{"formula": "β-gallium oxide", "case": "Ca-on-Ga substitution (Ca_Ga), lowest-energy configuration for each charge state", "xc": "r2SCAN", "remark": "not checked against measurements", "V_rel (q = -1, E_F = VBM) [Å³]": 12.7, "relaxation volume for q = -1, E_F at the CBM [Å³]": 5.5, "rate of change of the formation energy with equibiaxial tensile strain in (001), charge -1, Fermi level at the top of the valence band [meV/%]": -226, "dE^f/dε under [100] uniaxial tension, charge state -1, E_F = E_V [meV/%]": -49}
{"formula": "a regular Zn-O bond near the interface of amorphous SiO2 on amorphous InGaZnO4 (model 2)", "case": "0.1 Å into the amorphous SiO2 from interface 1, total charge 0, reaction: Zn-O + H2O → Zn-OH + H-O", "xc": "r2SCAN", "remark": "one path at one site in one model; not checked against measurements", "apparent activation energy relative to the separated neutral site and gas-phase H2O [eV]": 0.45, "energy of the final state with respect to the neutral site plus free H2O [eV]": -0.21}
{"formula": "bare Ru(0001)", "case": "reaction AlMe2(OiPr) → AlMe(OiPr)* + Me* (AlMe2(OiPr) = isopropoxodimethylaluminium) at a full inhibitor layer of acetic acid (bound by AcOH → C2H3O2* + ½ H2; 7.6 per nm²), less one molecule per cell,, 1.57 nm² cell, gas at 10 Pa", "xc": "transition-state theory on rev-vdW-DF2//r2SCAN+rVV10", "remark": "not checked against measurements; from a constrained structure, not a true saddle; the product can fall back, so it assumes a further step that takes 1 s; with estimated vibrations", "log10 of the site-normalized net reaction rate in s⁻¹ at 150 °C, with competing channels neglected": -4.2, "log10 of the site-normalized net reaction rate in s⁻¹ at 250 °C, with competing channels neglected": -3.9, "log10 of the site-normalized net reaction rate in s⁻¹ at 350 °C, with competing channels neglected": -3.9}
{"formula": "cubic yttrium oxide", "sg": "Ia-3", "case": "Y vacancy defect (Vac_Y), charge +2, spin 3/2, on the Y site with 6 O at a mean 2.28 Å, about C2 symmetry, nucleus: O with 3 Y at 2.28 to 2.40 Å, with the most spin, mean of 2 alike", "xc": "DD-PBE0 on HSE06 geometries", "remark": "the state is in doubt; the ground state is unsure", "a_iso(¹⁷O) [MHz]": -14.3, "¹⁷O axial hyperfine parameter b with A∥ = a + 2b [MHz]": -43.1, "eQV_zz/h at the ¹⁷O nucleus [MHz]": -16.8, "local spin population from Voronoi analysis [electrons]": 0.917}
{"formula": "OSG network (SiCOH) of composition Si32C16O48H32 whose bridging units are 25% CH2", "case": "reaction Si-O + H2 → Si-H + H-O of one molecule with one Si-O bond, at a typical Si–O–Si linkage of 128°, breaking bond 1.63 Å, target Si bonded to 4 O, leaving O to 2 Si", "xc": "r2SCAN+rVV10", "remark": "this method missed its lab check on reaction energies; the glass is a bond-switching model", "reaction energy ΔE referenced to the isolated molecule and the bare glass, negative if favorable [eV]": 1.88}
{"formula": "copper", "sg": "Fm-3m", "case": "Mg_Cu-B_i pair, 2.27 Å pair in a 108-site cell, 4 host atoms common to both first shells, B–Cu coordination number 5", "xc": "r2SCAN", "nearest B–Cu separation [Å]": 1.87}
{"formula": "hafnium silicon telluride", "sg": "P4/nmm", "case": "r2SCAN-relaxed structure", "xc": "LAK + Boltzmann transport with a constant relaxation time", "remark": "the same calculation in r2SCAN missed its lab check on Hall coefficients for a constant mean free path; without dispersion, so weakly bound layers or chains may lie too far apart; so anisotropic that a polycrystal's value can lie far from the mean", "low-field Hall coefficient R_0 for H ∥ a at T = 295 K [×10⁻¹⁰ m³/C]": -0.517, "weak-field ordinary Hall constant at 295 K for a c-axis field (positive if hole-like) [×10⁻¹⁰ m³/C]": 0.867, "orientation-averaged normal Hall coefficient at 295 K (low field, negative for n-type conduction) [×10⁻¹⁰ m³/C]": -0.056}
{"formula": "beta-silicon nitride", "sg": "P63/m", "case": "C-on-Si substitution neighboring a Mg-on-Si substitution (C_Si–Mg_Si), charge -1, C1 symmetry, local vibrational mode: the 2nd highest of 3 found about its light atoms", "xc": "r2SCAN", "remark": "further local modes may be missing", "KE(defect C)/KE(mode)": 0.50, "fraction of the mode's kinetic energy on one N atom 1.40 Å from the defect C atom": 0.14, "fraction of the mode's kinetic energy on one N atom 1.42 Å from the defect C atom": 0.07, "fraction of the mode's kinetic energy on one N atom 1.32 Å from the defect C atom": 0.02, "vibration angle of the defect's C atom with respect to the c-axis [deg]": 57}
{"formula": "TiN", "sg": "Fm-3m", "case": "free-standing 0.83 nm diameter [100] nanowire, 24 atoms per repeat, as Ti12N12", "xc": "r2SCAN", "mean change in bond length after relaxation, relative to the as-cut structure [%]": -1.2, "largest center-to-center distance between atoms across the nanowire [Å]": 7.5}
{"formula": "Ir(111) with a quarter monolayer of O adsorbed at fcc hollows in a (2×2) pattern", "case": "Ti atom (bonded to 4 Cl, and to O of the surface) of intact adsorbed TiCl4, adsorbate coverage of 0.98 per nm²", "xc": "r2SCAN+rVV10", "smallest bonded Ti–Cl distance [Å]": 2.19, "longest Ti-Cl bond distance [Å]": 2.46, "adsorbate–surface Ti–O bond length [Å]": 1.97, "perpendicular height above the outermost heavy atom of the adsorbate-free substrate [Å]": 1.5}
{"formula": "AlN (wurtzite), Si content 6.25% of cation sites, compensating cation vacancies 2.08% of cation sites", "case": "(0001) layer biaxially strained by 0%, one quasi-random Al44Si3N48 structure, one polar domain", "xc": "r2SCAN", "remark": "the same calculation in r2SCAN+rVV10 missed its lab check", "effective piezoelectric coefficient d33,f of a clamped film along the film normal [pm/V]": 3.92}
{"formula": "dissociation step *Si3H8 → *SiH3SiH2 + *SiH3 on the (100) facet of CoSi terminated by both Co and Si", "xc": "harmonic transition-state theory on RPBE//rev-vdW-DF2", "remark": "an adsorbate has partly split; it probably has a faster way to split", "log10 of the forward rate constant in s⁻¹ at 200 °C": 8.1, "log10 of the forward rate constant in s⁻¹ at 300 °C": 8.9, "log10 of the forward rate constant in s⁻¹ at 400 °C": 9.5}
{"formula": "gaseous Lu(OH)3⁺", "case": "doublet, cation of: trihydroxolutetium", "xc": "ωB97X-D3(BJ)", "vibrational zero-point energy [eV]": 1.014, "ω_min (harmonic) [cm-1]": 96, "highest normal-mode frequency (harmonic) [cm-1]": 3964}
{"formula": "zinc blende Ge0.5Si0.5", "sg": "F-43m", "case": "Mg interstitial (Mg_i), ordered structure, +2 charge state, electron-phonon scattering neglected", "xc": "HSE06 (partly with r2SCAN force constants) + T-matrix and Boltzmann transport", "remark": "the same calculation in r2SCAN missed its lab check on dopants that give free carriers; the real, disordered material conducts heat much less well", "critical defect concentration for a 10% drop in κ_L at 300 K [cm⁻³]": 1.6e+19, "critical defect concentration for a 50% drop in κ_L at 300 K [cm⁻³]": 2.7e+20}
{"formula": "loss of O⁻ from Al(O)H on gas-phase electron attachment to leave neutral AlH", "xc": "B2GP-PLYP-D3(BJ)//ωB97X-D3(BJ)", "remark": "not checked against measurements", "0 K thermochemical threshold energy [eV]": 3.89}
{"formula": "tetragonal rutile tin dioxide", "case": "Si-on-Sn substitution (Si_Sn), defect charge of 0", "xc": "r2SCAN", "remark": "such values missed their lab check, which had only other elements", "Sn 3d ΔBE (initial state, defective minus perfect crystal, 2-atom average at 3.1 Å from the defect center) [eV]": 0.16, "Sn 3d ΔBE (initial state, defective minus perfect crystal, 4-atom average at 3.6 Å from the defect center) [eV]": 0.04}